Q: What does r2SCAN give for a Zn atom (bonded to 4 O; 1.82 Å from the defect) at an O vacancy (charge 0; the missing O was bonded to 1 In and 3 Zn; nearest metals Zn at 1.6 Å, In at 1.7 Å, Zn at 1.8 Å, Zn at 2.8 Å and Zn at 3.3 Å) in amorphous InGaZnO₄ (a-InGaZnO₄) (remark: such values missed their lab check; a learned potential made the glass; includes a lasting rearrangement of the glass)?
A: The zinc-67 quadrupolar coupling C_Q is -18.6 MHz and the quadrupole asymmetry parameter η is 0.55.